Computed values

With HSE06 on r2SCAN geometries, we obtain for ZnO (P63mc) at a doping level of 2.6×10²¹ cm⁻³ (6.25% substitution of O by I) (periodic dopants in charge state q = 0, undoped lattice parameters from r2SCAN, w/o SOC) (remark: this method missed its lab check) a theoretical change in the band gap (undoped host with as many electrons in jellium) of -0.273 eV, a rise of the absorption edge (undoped host with as many electrons in jellium) of 1.819 eV, an optical effective mass (undoped host with as many electrons in jellium) of 0.531 m_e and a unscreened plasma energy (undoped host with as many electrons in jellium) of 2.62 eV.
With TASK on r2SCAN geometries, we obtain for Hf-doped InGaZnO4 (R3m, 11.1% of In sites substituted, 1.4×10²¹ cm⁻³) (Ga/Zn layer-ordered crystal, periodic neutral dopants on Cs sites, pristine r2SCAN cell, no SOC) (remark: the same calculation in HSE06 missed its lab check; another form is close in energy, and other methods may prefer it) a theoretical change in the band gap (undoped host with as many electrons in jellium) of -0.034 eV, a rise of the absorption edge (undoped host with as many electrons in jellium) of 1.243 eV, an optical effective mass (undoped host with as many electrons in jellium) of 0.473 m_e and a unscreened plasma energy (undoped host with as many electrons in jellium) of 1.99 eV.
Calculations on cubic In2O3 (space group Ia-3) in which Nb replaces 3.12% of the In atoms (9.5×10²⁰ cm⁻³) (periodically repeated neutral dopants, site with 6 O neighbors and point symmetry 2, r2SCAN lattice constants of the pristine host, no SOC) with r²SCAN (remark: the same calculation in HSE06 missed its lab check; another form is close in energy, and other methods may prefer it) yield a theoretical change in the band gap (undoped host with as many electrons in jellium) of -0.042 eV, a rise of the absorption edge (undoped host with as many electrons in jellium) of 1.684 eV, an optical effective mass (undoped host with as many electrons in jellium) of 0.462 m_e and a unscreened plasma energy (undoped host with as many electrons in jellium) of 2.39 eV.
With LAK on r2SCAN geometries, we obtain for tetragonal SnO2 (P42/mnm) doped with 8.6×10²⁰ cm⁻³ H (1.56% of the O sites) (periodic dopants in charge state q = 0, undoped lattice parameters from r2SCAN, w/o SOC) (remark: the same calculation in HSE06 missed its lab check) a theoretical change in the band gap (undoped host with as many electrons in jellium) of -0.001 eV, a rise of the absorption edge (undoped host with as many electrons in jellium) of 1.239 eV, an optical effective mass (undoped host with as many electrons in jellium) of 0.381 m_e and a unscreened plasma energy (undoped host with as many electrons in jellium) of 1.77 eV.
Calculations on Ge (Fd-3m) with P on 1.85% of the Ge sites (8.1×10²⁰ cm⁻³) (periodic array of neutral dopants, at the undoped r2SCAN lattice, no spin-orbit coupling, conduction band edge taken at L) with TASK on r2SCAN geometries (remark: the same calculation in HSE06 missed its lab check; the band edge that is followed isn't the host's outermost in this method) yield a theoretical change in the band gap (undoped host with as many electrons in jellium) of -0.014 eV.
Calculations on heavily doped GaAs (F-43m) with 3.12% substitution of As by Ge ([Ge] = 6.9×10²⁰ cm⁻³) (periodic dopants in charge state q = 0, undoped lattice parameters from r2SCAN, w/o SOC) with r²SCAN (remark: the same calculation in HSE06 missed its lab check) yield a theoretical change in the band gap (undoped host with as many holes in jellium) of 0.006 eV, a rise of the absorption edge (undoped host with as many holes in jellium) of 0.422 eV, an optical effective mass (undoped host with as many holes in jellium) of 0.411 m_e and a unscreened plasma energy (undoped host with as many holes in jellium) of 1.52 eV.
Calculations on InP (F-43m) with Si on 3.7% of the In sites (7.3×10²⁰ cm⁻³) (periodic array of neutral dopants, at the undoped r2SCAN+rVV10 lattice, no spin-orbit coupling) with TASK on r2SCAN geometries (remark: the same calculation in HSE06 missed its lab check) yield a theoretical change in the band gap (undoped host with as many electrons in jellium) of -0.026 eV.
Calculations on heavily doped InP (F-43m) with 3.12% substitution of P by Si ([Si] = 6.1×10²⁰ cm⁻³) (periodically arranged neutral impurities, cell dimensions from r2SCAN+rVV10 for the undoped crystal, no spin-orbit interaction) with LAK on r2SCAN geometries (remark: the same calculation in HSE06 missed its lab check) yield a theoretical change in the band gap (undoped host with as many holes in jellium) of 0.009 eV, a rise of the absorption edge (undoped host with as many holes in jellium) of 0.324 eV, an optical effective mass (undoped host with as many holes in jellium) of 0.554 m_e and a unscreened plasma energy (undoped host with as many holes in jellium) of 1.24 eV.
Calculations on 2H-WS2:N (P63/mmc, [N] = 5.7×10²⁰ cm⁻³, 1.56% of S sites) (periodically doped bulk layered solid, neutral dopants, cell held at the pristine r2SCAN+rVV10 size and shape, no spin-orbit interaction) with LAK on r2SCAN+rVV10 geometries (remark: the same calculation in HSE06 missed its lab check) yield a theoretical change in the band gap (undoped host with as many holes in jellium) of 0.003 eV, an optical effective mass (undoped host with as many holes in jellium) of 0.744 m_e and a unscreened plasma energy (undoped host with as many holes in jellium) of 1.03 eV.
Calculations on 3C-SiC (space group F-43m) doped with 1.5×10²¹ cm⁻³ Ga occupying 3.12% of the Si sites (periodic dopants in charge state q = 0, undoped lattice parameters from r2SCAN, w/o SOC) with LAK on r2SCAN geometries (remark: the same calculation in HSE06 missed its lab check) yield a theoretical change in the band gap (undoped host with as many holes in jellium) of 0.041 eV, an optical effective mass (undoped host with as many holes in jellium) of 0.713 m_e and a unscreened plasma energy (undoped host with as many holes in jellium) of 1.71 eV.
Calculations on heavily doped GaAs (F-43m) with 3.7% substitution of Ga by Sn ([Sn] = 8.1×10²⁰ cm⁻³) (periodic dopants in charge state q = 0, undoped lattice parameters from r2SCAN, w/o SOC) with r²SCAN (remark: the same calculation in HSE06 missed its lab check) yield a theoretical change in the band gap (undoped host with as many electrons in jellium) of -0.005 eV.
Calculations on heavily doped SiGe (F-43m) with 3.12% substitution of Si by Al ([Al] = 7.3×10²⁰ cm⁻³) (atomically ordered alloy, neutral dopants on a regular lattice, r2SCAN cell of the dopant-free crystal, SOC off) with r²SCAN (remark: the same calculation in HSE06 missed its lab check) yield a theoretical change in the band gap (undoped host with as many holes in jellium) of 0.016 eV, an optical effective mass (undoped host with as many holes in jellium) of 0.318 m_e and a unscreened plasma energy (undoped host with as many holes in jellium) of 1.78 eV.
Calculations on Si3Ge:Bi (P-4m2, [Bi] = 7.5×10²⁰ cm⁻³, 6.25% of Ge sites) (atomically ordered alloy, neutral dopants on a regular lattice, r2SCAN cell of the dopant-free crystal, SOC off) with TASK on r2SCAN geometries (remark: the same calculation in HSE06 missed its lab check) yield a theoretical change in the band gap (undoped host with as many electrons in jellium) of -0.025 eV.
With r²SCAN, we obtain for GaAs (F-43m) with Zn on 1.56% of the Ga sites (3.4×10²⁰ cm⁻³) (periodic array of neutral dopants, at the undoped r2SCAN lattice, no spin-orbit coupling) (remark: the same calculation in HSE06 missed its lab check) a theoretical change in the band gap (undoped host with as many holes in jellium) of 0.003 eV, a rise of the absorption edge (undoped host with as many holes in jellium) of 0.287 eV, an optical effective mass (undoped host with as many holes in jellium) of 0.397 m_e and a unscreened plasma energy (undoped host with as many holes in jellium) of 1.09 eV.
Calculations on heavily doped InAs (F-43m) with 1.56% substitution of In by Sn ([Sn] = 2.8×10²⁰ cm⁻³) (periodically arranged neutral impurities, cell dimensions from r2SCAN+rVV10 for the undoped crystal, no spin-orbit interaction) with TASK on r2SCAN geometries (remark: the same calculation in HSE06 missed its lab check) yield a theoretical change in the band gap (undoped host with as many electrons in jellium) of -0.011 eV.
With LAK on r2SCAN geometries, we obtain for InGaZnO4 (space group R3m) with 4% Ti substitution on the Ga sublattice (4.9×10²⁰ cm⁻³) (crystalline, Ga and Zn in distinct layers, ordered neutral dopants, lattice constants fixed at pristine r2SCAN values, SOC neglected) (remark: the same calculation in HSE06 missed its lab check) a theoretical change in the band gap (undoped host with as many electrons in jellium) of 0.006 eV, a rise of the absorption edge (undoped host with as many electrons in jellium) of 0.773 eV, an optical effective mass (undoped host with as many electrons in jellium) of 0.359 m_e and a unscreened plasma energy (undoped host with as many electrons in jellium) of 1.37 eV.